When NiCu5 (space group C2/m) is calculated with r²SCAN, the permittivity at 633 nm (ε1) is -12 and the permittivity at 633 nm (ε2) is 16.
When CaAcMg2 (space group Fm-3m) is calculated with r²SCAN, the mean Bader basin volume (Ca) is 18.0 Å³, the mean Bader basin volume (Ac) is 40.7 Å³ and the mean Bader basin volume (Mg) is 37.9 Å³.
When Ti3V3Pd2 (space group Pmm2) is calculated with r²SCAN, the volume is 15 Å³/atom.
We ran r2SCAN+rVV10 on K2Cd2SnTe4 (space group C2/m) and found that its volume is 34 Å³/atom.